the aqueous conversion of [Sn(C2H8NO)(OH)(H2O)2]²⁺ (seesaw, singlet, ligand bound by 1 alcohol OH, protonated at amine N and coordinated alcohol O) to [Sn(C2H7NO)(H2O)3]²⁺ (square pyramidal, singlet, ligand bound by 1 alcohol OH and 1 amine N, protonated at coordinated alcohol O), balanced by liquid water; ligand, in any protonation state: ethanolamine by ωB97M-V/SMD//B3LYP-D4 with 12 explicit outer waters and a learned potential's vibrations (remark: not checked against measurements; unsure by about 10 kJ/mol) → standard Gibbs energy change at 25 °C 22.0 kJ/mol
the aqueous conversion of [Ti(C2O4)(OH)2(H2O)2] (distorted octahedral, singlet, ligand bound by 2 carboxyl O) to [TiO(C2O4)(H2O)4] (pentagonal bipyramidal, singlet, ligand bound by 2 carboxyl O), balanced by liquid water; ligand, in any protonation state: oxalate by ωB97M-V/SMD//B3LYP-D4 with no outer waters (remark: not checked against measurements) → standard Gibbs energy change at 25 °C 24.8 kJ/mol
aqueous conversion of [Sn(NH2OH)(H2O)5]²⁺ (distorted pentagonal pyramidal, singlet, ligand bound by 1 O on N, protonated at amine N) to [Sn(NH2OH)(H2O)4]²⁺ (square pyramidal, singlet, ligand bound by 1 O on N, protonated at amine N), balanced by liquid water; ligand, in any protonation state: hydroxylamine by LC-ωPBE-D3(BJ)/SMD//B3LYP-D4 with no outer waters (remark: not checked against measurements) → standard Gibbs energy change at 25 °C -9.9 kJ/mol
aqueous conversion of HP2O7³⁻ (singlet, protonated at phosphoryl O) to HP2O7³⁻ (singlet, closed by a hydrogen bond from an acidic OH to another of its oxygens, protonated at phosphoryl O), ligand, in any protonation state: pyrophosphate by PBE0-D3(BJ)/SMD//B3LYP-D4 with no outer waters (remark: not checked against measurements) → standard Gibbs energy change at 25 °C -18.2 kJ/mol
the aqueous conversion of [Cu(CN)(H2O)3] (roughly tetrahedral, singlet, ligand bound by 1 C) to [Cu(CN)(H2O)2] (trigonal planar, singlet, ligand bound by 1 C), balanced by liquid water; ligand, in any protonation state: cyanide by PBE0-D3(BJ)/SMD//B3LYP-D4 with no outer waters (remark: not checked against measurements) → standard Gibbs energy change at 25 °C -7.7 kJ/mol
aqueous conversion of [Ce(SO4)2(H2O)6]⁻ (capped square antiprismatic, doublet, ligand bound by 3 sulfuryl O) to [Ce(SO4)2(H2O)5]⁻ (capped square antiprismatic, doublet, ligand bound by 4 sulfuryl O), balanced by liquid water; ligand, in any protonation state: sulfate by ωB97M-V/SMD//B3LYP-D4 with 12 explicit outer waters and a learned potential's vibrations (remark: not checked against measurements; unsure by about 10 kJ/mol) → standard Gibbs energy change at 25 °C 34.0 kJ/mol
aqueous conversion of [Fe(C4H4O6)(H2O)4]⁺ (octahedral, sextet, ligand bound by 1 alcohol O and 1 carboxyl O, protonated at alcohol O and carboxyl O) to [Fe(C4H4O6)(H2O)3]⁺ (octahedral, sextet, ligand bound by 1 alcohol OH and 2 carboxyl O, protonated at alcohol O and coordinated alcohol O), balanced by liquid water; ligand, in any protonation state: L-tartrate by r2SCAN-D4/SMD//B3LYP-D4 with no outer waters (remark: not checked against measurements) → standard Gibbs energy change at 25 °C 15.3 kJ/mol
aqueous conversion of [CeF(OH)(H2O)5]⁺ (distorted capped trigonal prismatic, doublet) to [CeF(OH)(H2O)3]⁺ (trigonal bipyramidal, doublet), balanced by liquid water by ωB97M-V/SMD//B3LYP-D4 with no outer waters (remark: not checked against measurements) → standard Gibbs energy change at 25 °C -5.3 kJ/mol
aqueous conversion of [In(C3H6NO2)(H2O)4]²⁺ (octahedral, singlet, ligand bound by 1 amine N and 1 carboxyl O) to [In(C3H7NO2)(OH)(H2O)4]²⁺ (octahedral, singlet, ligand bound by 1 carboxyl O, protonated at amine N), balanced by liquid water; ligand, in any protonation state: L-alaninate by PBE0-D3(BJ)/SMD//B3LYP-D4 with no outer waters (remark: not checked against measurements) → standard Gibbs energy change at 25 °C 5.2 kJ/mol
aqueous conversion of [Al(C4H2O4)(H2O)4]⁺ (octahedral, singlet, ligand bound by 2 carboxyl O) to [Al(C4H3O4)(OH)(H2O)4]⁺ (octahedral, singlet, ligand bound by 1 carboxyl O, protonated at carboxyl O), balanced by liquid water; ligand, in any protonation state: maleate by PBE0-D3(BJ)/SMD//B3LYP-D4 with no outer waters (remark: not checked against measurements) → standard Gibbs energy change at 25 °C 14.1 kJ/mol
aqueous conversion of [Fe(C3H3O4)(H2O)5]²⁺ (octahedral, sextet, ligand bound by 1 carboxyl O, protonated at carboxyl O) to [Fe(C3H3O4)(H2O)4]²⁺ (octahedral, sextet, ligand bound by 2 carboxyl O, protonated at carboxyl O), balanced by liquid water; ligand, in any protonation state: malonate by ωB97M-V/SMD//B3LYP-D4 with no outer waters (remark: not checked against measurements) → standard Gibbs energy change at 25 °C -0.6 kJ/mol
the aqueous conversion of [Zn(C2H4NO2)(H2O)4]⁺ (octahedral, singlet, ligand bound by 1 amine N and 1 carboxyl O) to [Zn(C2H4NO2)(H2O)2]⁺ (tetrahedral, singlet, ligand bound by 1 amine N and 1 carboxyl O), balanced by liquid water; ligand, in any protonation state: glycinate by LC-ωPBE-D3(BJ)/SMD//B3LYP-D4 with no outer waters (remark: not checked against measurements) → standard Gibbs energy change at 25 °C 7.4 kJ/mol
aqueous conversion of [CrF2(H2O)3] (square pyramidal, quintet) to [CrF2(H2O)2] (square planar, quintet), balanced by liquid water by LC-ωPBE-D3(BJ)/SMD//B3LYP-D4 with no outer waters (remark: not checked against measurements) → standard Gibbs energy change at 25 °C -5.3 kJ/mol
aqueous conversion of [Co(NH3)3(H2O)3]²⁺ (octahedral, quartet) to [Co(NH3)3(H2O)2]²⁺ (trigonal bipyramidal, quartet), balanced by liquid water by LC-ωPBE-D3(BJ)/SMD//B3LYP-D4 with no outer waters (remark: not checked against measurements) → standard Gibbs energy change at 25 °C 0.7 kJ/mol
aqueous reaction taking the octahedral singlet complex [ZnF₂(H₂O)₄] to the trigonal bipyramidal singlet complex [ZnF₂(H₂O)₃], balanced by liquid water by PBE0-D3(BJ)/SMD//B3LYP-D4 with no outer waters (remark: not checked against measurements) → standard Gibbs energy change at 25 °C -9.6 kJ/mol
aqueous conversion of [BiF2(OH)(H2O)2] (distorted square pyramidal, singlet) to [BiF2(OH)(H2O)3] (octahedral, singlet), balanced by liquid water by r2SCAN-D4/SMD//B3LYP-D4 with no outer waters (remark: not checked against measurements) → standard Gibbs energy change at 25 °C 8.6 kJ/mol
aqueous conversion of [Co(C2H8N2)(OH)(H2O)2]⁺ (trigonal bipyramidal, quartet, ligand bound by 2 amine N) to [Co(C2H8N2)(OH)(H2O)]⁺ (tetrahedral, quartet, ligand bound by 2 amine N), balanced by liquid water; ligand, in any protonation state: ethylenediamine by ωB97M-V/SMD//B3LYP-D4 with no outer waters (remark: not checked against measurements) → standard Gibbs energy change at 25 °C 3.4 kJ/mol
aqueous conversion of [Sr(C2H3O2)(H2O)8]⁺ (capped square antiprismatic, singlet, ligand bound by 1 carboxyl O) to [Sr(C2H3O2)(H2O)7]⁺ (dodecahedral, singlet, ligand bound by 1 carboxyl O), balanced by liquid water; ligand, in any protonation state: acetate by r2SCAN-D4/SMD//B3LYP-D4 with no outer waters (remark: not checked against measurements) → standard Gibbs energy change at 25 °C -3.2 kJ/mol
aqueous conversion of [Ag(CN)(H2O)2] (distorted T-shaped, singlet, ligand bound by 1 C) to [Ag(CN)(H2O)] (linear, singlet, ligand bound by 1 C), balanced by liquid water; ligand, in any protonation state: cyanide by PBE0-D3(BJ)/SMD//B3LYP-D4 with no outer waters (remark: not checked against measurements) → standard Gibbs energy change at 25 °C -7.1 kJ/mol
aqueous conversion of [Sc(C2O4)(H2O)5]⁺ (capped trigonal prismatic, singlet, ligand bound by 2 carboxyl O) to [Sc(C2O4)(H2O)4]⁺ (octahedral, singlet, ligand bound by 2 carboxyl O), balanced by liquid water; ligand, in any protonation state: oxalate by PBE0-D3(BJ)/SMD//B3LYP-D4 with no outer waters (remark: not checked against measurements) → standard Gibbs energy change at 25 °C -0.4 kJ/mol
aqueous conversion of [Zn(C3H4N2)2(H2O)4]²⁺ (octahedral, singlet, ligand bound by 2 ring N, protonated at ring N ×2) to [Zn(C3H4N2)2(H2O)3]²⁺ (trigonal bipyramidal, singlet, ligand bound by 2 ring N, protonated at ring N ×2), balanced by liquid water; ligand, in any protonation state: pyrazole by ωB97M-V/SMD//B3LYP-D4 with no outer waters (remark: not checked against measurements) → standard Gibbs energy change at 25 °C 4.0 kJ/mol
aqueous conversion of [MoO3(C2H3O2)]⁻ (tetrahedral, singlet, ligand bound by 1 carboxyl O) to [MoO3(C2H3O2)(H2O)]⁻ (octahedral, singlet, ligand bound by 2 carboxyl O), balanced by liquid water; ligand, in any protonation state: acetate by LC-ωPBE-D3(BJ)/SMD//B3LYP-D4 with no outer waters (remark: not checked against measurements) → standard Gibbs energy change at 25 °C 13.1 kJ/mol
aqueous conversion of [Co(C3H5NO2S)(H2O)3] (octahedral, quartet, ligand bound by 1 amine N, 1 carboxyl O and 1 thiol S) to [Co(C3H5NO2S)(H2O)4] (octahedral, quartet, ligand bound by 1 amine N and 1 thiol S), balanced by liquid water; ligand, in any protonation state: L-cysteinate by r2SCAN-D4/SMD//B3LYP-D4 with no outer waters (remark: not checked against measurements) → standard Gibbs energy change at 25 °C 14.9 kJ/mol
aqueous conversion of [Fe(C3H7NO2)(OH)(H2O)4]²⁺ (octahedral, sextet, ligand bound by 1 carboxyl O, protonated at amine N) to [Fe(C3H7NO2)(OH)(H2O)3]²⁺ (octahedral, sextet, ligand bound by 2 carboxyl O, protonated at amine N), balanced by liquid water; ligand, in any protonation state: β-alaninate by PBE0-D3(BJ)/SMD//B3LYP-D4 with no outer waters (remark: not checked against measurements) → standard Gibbs energy change at 25 °C 1.4 kJ/mol
the aqueous conversion of [Ce(NO3)(H2O)8]²⁺ (capped square antiprismatic, doublet, ligand bound by 1 O) to [Ce(NO3)(H2O)7]²⁺ (capped square antiprismatic, doublet, ligand bound by 2 O), balanced by liquid water; ligand, in any protonation state: nitrate by ωB97M-V/SMD//B3LYP-D4 with no outer waters (remark: not checked against measurements) → standard Gibbs energy change at 25 °C -13.2 kJ/mol
aqueous conversion of [Ta(C4H2O4)(OH)3(H2O)] (octahedral, singlet, ligand bound by 2 carboxyl O) to [Ta(C4H3O4)(OH)4(H2O)] (octahedral, singlet, ligand bound by 1 carboxyl O, protonated at carboxyl O), balanced by liquid water; ligand, in any protonation state: maleate by ωB97M-V/SMD//B3LYP-D4 with no outer waters (remark: not checked against measurements) → standard Gibbs energy change at 25 °C 3.7 kJ/mol
aqueous conversion of [Ti(SO3)(OH)2(H2O)2] (distorted octahedral, singlet, ligand bound by 2 O) to [Ti(SO3)(OH)2(H2O)3] (octahedral, singlet, ligand bound by 1 O), balanced by liquid water; ligand, in any protonation state: sulfite by PBE0-D3(BJ)/SMD//B3LYP-D4 with no outer waters (remark: not checked against measurements) → standard Gibbs energy change at 25 °C 22.4 kJ/mol
aqueous conversion of [Cd(H2PO4)(H2O)5]⁺ (octahedral, singlet, ligand bound by 1 phosphoryl O, protonated at phosphoryl O ×2) to [Cd(H2PO4)(H2O)6]⁺ (pentagonal bipyramidal, singlet, ligand bound by 1 phosphoryl O, protonated at phosphoryl O ×2), balanced by liquid water; ligand, in any protonation state: phosphate by ωB97M-V/SMD//B3LYP-D4 with no outer waters (remark: not checked against measurements) → standard Gibbs energy change at 25 °C 15.0 kJ/mol
aqueous conversion of [Nb(C4H4O6)(OH)3(H2O)] (distorted octahedral, singlet, ligand bound by 1 alcohol O and 1 carboxyl O, protonated at alcohol O and carboxyl O) to [NbO(C4H4O6)(OH)(H2O)2] (octahedral, singlet, ligand bound by 1 alcohol O and 1 carboxyl O, protonated at alcohol O and carboxyl O), balanced by liquid water; ligand, in any protonation state: L-tartrate by PBE0-D3(BJ)/SMD//B3LYP-D4 with no outer waters (remark: not checked against measurements) → standard Gibbs energy change at 25 °C 10.7 kJ/mol
the aqueous conversion of [VO2(C3H2O4)(H2O)]⁻ (distorted trigonal bipyramidal, singlet, ligand bound by 2 carboxyl O) to [VO2(C3H2O4)(H2O)2]⁻ (octahedral, singlet, ligand bound by 2 carboxyl O), balanced by liquid water; ligand, in any protonation state: malonate by ωB97M-V/SMD//B3LYP-D4 with no outer waters (remark: not checked against measurements) → standard Gibbs energy change at 25 °C 17.2 kJ/mol
aqueous conversion of [BiCl3(H2O)3] (octahedral, singlet) to [BiCl3(H2O)] (seesaw, singlet), balanced by liquid water by LC-ωPBE-D3(BJ)/SMD//B3LYP-D4 with no outer waters (remark: not checked against measurements) → standard Gibbs energy change at 25 °C -15.4 kJ/mol
aqueous conversion of [In(HO2)2(H2O)5]⁺ (capped octahedral, singlet, ligand bound by 2 O, protonated at O ×2) to [In(HO2)2(H2O)4]⁺ (octahedral, singlet, ligand bound by 2 O, protonated at O ×2), balanced by liquid water; ligand, in any protonation state: peroxide by ωB97M-V/SMD//B3LYP-D4 with no outer waters (remark: not checked against measurements) → standard Gibbs energy change at 25 °C -17.5 kJ/mol